Crystal & Symmetry & Case & Method & C12 [GPa] & C13 [GPa] & C33 [GPa] & C44 [GPa] & Largest local magnetic moment (spin contribution) [Bohr magnetons] & Poisson's ratio (Voigt–Reuss–Hill average) \\
\hline
tetragonal CrSrO$_{2}$ & P4/mmm & in the unit cell of SrCuO$_{2}$ & PBEsol & 147.2 & 72.29 & 134.9 & 74.48 & 2.544 & 0.259 \\